## chalcopyrite zinc silicon nitride
LDA results
harmonic average of the effective mass of holes over crystal directions: 1.144 mₑ